Crystal & Space group & Functional & Bulk modulus [GPa] \\
\hline
LiN$_3$Si$_2$ & Cmc2$_1$ & DFT (r2SCAN) & 169 \\
CPbY$_3$ & Pm-3m & DFT (r2SCAN) & 83 \\